First-principles data

We ran DFT-r2SCAN on a neutral Ga vacancy in In3Ga2AlAs6 (Pmm2) (24-atom cell, from the pure elements) (remark: doubtful) and found that its ΔE_f is 3.71 eV.
When a neutral Ag_{Ca} center in AgCaF₃ (R3c) (30-atom supercell, referenced to the pure elements) is calculated with DFT-r2SCAN, the ΔE_f is 8.69 eV.
We ran r2SCAN+D3(BJ) on a neutral V_{Sn} center (site 2 of 3) in Sn₃ZrS₇Se (P3m1) (36-atom supercell, referenced to the pure elements) and found that its ΔE_f is 6.43 eV.
When a neutral As_{In} center (site 1 of 3) in Al₂In₅As₇ (I-4m2) (28-atom supercell, referenced to the pure elements) is calculated with DFT-PBEsol, the ΔE_f is 1.63 eV.
When a neutral V_{P} center in Ga₃BN₃P (P3m1) (32-atom supercell, referenced to the pure elements) is calculated with r2SCAN+D4, the ΔE_f is 3.95 eV.
When a neutral Ag vacancy in Ba2AgZn4Ge3 (P-4m2) (40-atom cell, from the pure elements) is calculated with optB86b-vdW (remark: doubtful: it includes the strain energy of another functional's geometry), the ΔE_f is 0.23 eV.
When a neutral Nb_{Ta} center in NbTaLi₂O₆ (Pmm2) (40-atom supercell, referenced to the pure elements) is calculated with DFT-HSE06 (remark: doubtful: it includes the strain energy of another functional's geometry), the ΔE_f is 0.52 eV.
We ran DFT-r2SCAN on a neutral Vac_{Tl} center in VTlAgF₆ (F-43m) (36-atom supercell, referenced to the pure elements) and found that its ΔE_f is 1.51 eV.
When a neutral V_{Si} center in Nb₅SiAs₂ (C2/c) (32-atom supercell, referenced to the pure elements) is calculated with DFT-r2SCAN, the ΔE_f is 2.93 eV.
When a neutral S vacancy (site 5 of 10) in Hf3ZrTaS10 (P3m1) (45-atom cell, from the pure elements) is calculated with PET-OMat-S (machine-learned potential) (remark: doubtful: it includes the strain energy of another functional's geometry), the ΔE_f is 2.80 eV.
We ran DFT-PBEsol on a neutral V_{Hg} center (site 3 of 7) in Hg₇SeTe₆ (Cm) (42-atom supercell, referenced to the pure elements) and found that its ΔE_f is 1.44 eV.
When a neutral V_{Rh} center in Pt₂RhB (Pmmn) (32-atom supercell, referenced to the pure elements) is calculated with PET-MAD-S 1.6 (machine-learned potential), the ΔE_f is 0.94 eV.
We ran DFT-r2SCAN on a neutral N interstitial in La2Sn5 (P2/m) (28-atom cell, La-rich) and found that its ΔE_f is -0.10 eV.
We ran MACE-MPA-0 (machine-learned potential) on a neutral V_{Ni} center (site 1 of 2) in Ni₂Nb (P6₃/mmc) (36-atom cell, Ni-rich growth conditions) and found that its ΔE_f is 1.64 eV.
When a neutral Ga vacancy in GaAl5N6 (Amm2) (48-atom cell, from the pure elements) is calculated with r2SCAN+D3(BJ) (remark: doubtful: it includes the strain energy of another functional's geometry), the ΔE_f is 6.33 eV.
We ran r2SCAN+D3(BJ)-ATM on a neutral Sn vacancy in Ru2InSn (P4/mmm) (32-atom cell, from the pure elements) (remark: doubtful) and found that its ΔE_f is 3.39 eV.
When a neutral Al-on-Sb antisite (next to 4 Ga) in Ga4AlSb5 (I-4) (30-atom cell, from the pure elements) is calculated with DFT-HSE06 (remark: doubtful: it includes the strain energy of another functional's geometry), the ΔE_f is 2.19 eV.
When a neutral V_{Ga} center in GaInFeO₄ (Imma) (28-atom supercell, referenced to the pure elements) is calculated with DFT-HSE06 (remark: doubtful: it includes the strain energy of another functional's geometry), the ΔE_f is 3.99 eV.
We ran r2SCAN+rVV10 on a neutral V_{Ni} center (site 2 of 4) in Ni₉La₂Si (Cmmm) (36-atom supercell, referenced to the pure elements) and found that its ΔE_f is 1.73 eV.
When a neutral Mn_{Cu} center (6-fold site) in Cu₂MnTeO₆ (R3) (40-atom supercell, referenced to the pure elements) is calculated with DFT-r2SCAN (remark: doubtful: it includes the strain energy of another functional's geometry), the ΔE_f is -4.39 eV.
We ran r2SCAN+D3(BJ)-ATM+SOC on a neutral V_{Sc} center in Ag₃Sc₂ (I4/mmm) (25-atom cell, Sc-rich growth conditions) (remark: doubtful: it includes the strain energy of another functional's geometry) and found that its ΔE_f is 2.38 eV.
When a neutral Al interstitial in Sr2Zn4InAl3 (P-4m2) (30-atom cell, from the pure elements) is calculated with DFT-PBEsol, the ΔE_f is 1.30 eV.
We ran revTPSS on a neutral Ti vacancy in HfTiN2 (I41/amd) (32-atom cell, from the pure elements) (remark: doubtful: it includes the strain energy of another functional's geometry) and found that its ΔE_f is 2.93 eV.
When a neutral Ga vacancy in SrGa2B2O7 (Cmcm) (48-atom cell, from the pure elements) is calculated with DFT-HSE06, the ΔE_f is 10.41 eV.
We ran DFT (LDA) on a neutral Biᵢ center in BiRu₂O₆ (P-31m) (27-atom supercell, referenced to the pure elements) (remark: doubtful: it includes the strain energy of another functional's geometry) and found that its ΔE_f is 1.18 eV.
When a neutral V_{Cl} center (site 1 of 3) in TiCl₃ (C2/c) (32-atom cell, Ti-rich growth conditions) is calculated with r2SCAN+D3(BJ), the ΔE_f is 0.68 eV.
We ran MACE-MPA-0 (machine-learned potential) on a neutral Mg_{Gd} center in GdMg₃ (Fm-3m) (32-atom cell, Mg-rich growth conditions) (remark: not the ground state) and found that its ΔE_f is 0.26 eV.
When a neutral Te vacancy (site 8 of 8) in BiSb5SeTe8 (P1) (30-atom cell, from the pure elements) is calculated with rVV10, the ΔE_f is 1.62 eV.
When a neutral N interstitial in ScInAlN3 (P3m1) (48-atom cell, from the pure elements) is calculated with DFT-PBEsol (remark: doubtful: it includes the strain energy of another functional's geometry), the ΔE_f is 2.44 eV.
We ran DFT-r2SCAN on a neutral V_{Ga} center in Ga₂Pd₄YCa (P-6m2) (32-atom supercell, referenced to the pure elements) and found that its ΔE_f is 2.31 eV.
When a neutral V_{Cd} center (site 4 of 7) in HgCd₇S₆Te₂ (P3m1) (48-atom supercell, referenced to the pure elements) is calculated with DFT-r2SCAN, the ΔE_f is 2.06 eV.
We ran DFT (LDA) on a neutral V_{As} center (next to 1 Al and 3 Ga) in AlGa₂As₃ (P2₁) (72-atom supercell, referenced to the pure elements) (remark: doubtful: it includes the strain energy of another functional's geometry) and found that its ΔE_f is 3.45 eV.